AM05 run on HfSiC₂ in P3m1, trigonal, +2% [0001] uniaxial strain, lateral dimensions fixed finished: electron band mass = 0.37 m₀
DFT (PBE) run on Sr₂HfTiO₆ in Pmm2, orthorhombic, +2% [010] uniaxial strain, lateral dimensions fixed finished: electron band mass = 1.83 m₀
TPSS run on GeSi6 in R3m, -1% biaxial strain in the (0001) plane (remark: doubtful: a label or description may not fit the structure that was computed) finished: electron band mass = 0.26 m₀
DFT (PBEsol) run on Hg₂ZnTe₃ in C2, monoclinic (remark: doubtful: the gap is so narrow that the bands may be inverted) finished: electron band mass = 0.23 m₀